Computed values

Formula	System	Theory	Result
dication [Zn(C₂H₃N₃)(H₂O)₅]²⁺ in water	octahedral, singlet, ligand bound by 1 ring N, protonated at ring N; ligand, in any protonation state: 1,2,3-triazole	ωB97M-V/SMD//B3LYP-D4 with no outer waters	Wiberg bond order from Zn to the ligand's ring N 0.16; lowest Wiberg bond order from Zn to water 0.10; highest Wiberg bond order from Zn to water 0.11
[Zn(C₃H₄N₂)(OH)(H₂O)₃]⁺(aq)	trigonal bipyramidal, singlet, ligand bound by 1 ring N, protonated at ring N; ligand, in any protonation state: pyrazole	ωB97M-V/SMD//B3LYP-D4 with no outer waters	Wiberg bond order from Zn to the ligand's ring N 0.19; Wiberg bond order from Zn to hydroxide 0.26; lowest Wiberg bond order from Zn to water 0.07; highest Wiberg bond order from Zn to water 0.11
dication [Zn(C₂H₄N₄)(H₂O)₅]²⁺ in water	octahedral, singlet, ligand bound by 1 ring N, protonated at ring N; ligand, in any protonation state: 3-amino-1,2,4-triazole	ωB97M-V/SMD//B3LYP-D4 with no outer waters	Wiberg bond order from Zn to the ligand's ring N 0.18; lowest Wiberg bond order from Zn to water 0.10; highest Wiberg bond order from Zn to water 0.11
[Zn(CHN₄)(H₂O)₅]⁺(aq)	octahedral, singlet, ligand bound by 1 ring N; ligand, in any protonation state: tetrazolate	ωB97M-V/SMD//B3LYP-D4 with no outer waters	Wiberg bond order from Zn to the ligand's ring N 0.18; lowest Wiberg bond order from Zn to water 0.10; highest Wiberg bond order from Zn to water 0.11